r2SCAN+rVV10 predicts that a 5-layer stack of BN in Ab Ca Ab Bc Cb stacking (atomic planes listed from the bottom, A/B/C for anions and a/b/c for cations) (remark: not checked against measurements) has a per-interface interlayer cohesive energy of 21.48 meV/Å^2, a ΔV (top vacuum − bottom vacuum) of 128.6 mV and a 2D sheet polarization normal to the plane (positive toward the top) of 1.139 pC/m.
LDA predicts that a 4-layer stack of WS2 in AbA BcB CaC AbA stacking (sites lettered from the bottom, anions in capitals) (remark: not checked against measurements; the LDA lacks long-range dispersion) has a per-interface interlayer cohesive energy of 12.11 meV/Å^2.
r2SCAN+rVV10 predicts that a 5-layer stack of InSe in AbbA CaaC AbbA CaaC AbbA stacking (atomic planes listed from the bottom, A/B/C for anions and a/b/c for cations) (remark: not checked against measurements) has a per-interface interlayer cohesive energy of 14.89 meV/Å^2, a ΔV (top vacuum − bottom vacuum) of 0.0 mV and a 2D sheet polarization normal to the plane (positive toward the top) of 0.000 pC/m.
rev-vdW-DF2 gives an R-type H-MoTe$_{2}$ homobilayer undergoing interlayer translation from AbA BcB to AbA CaC registry (in-plane lattice strained -1% along both axes, site letters run upward, cations lowercase and anions uppercase) (remark: not checked against measurements; sensitive to the choice of valence shells) an interlayer binding energy per unit area of 22.71 meV/Å^2, a barrier to relative in-plane translation of the layers of 21.26 meV per unit cell, an interlayer slip barrier per unit interface area of 2.018 meV/Å^2 and a maximum lateral force per unit area during interlayer sliding of 508 MPa.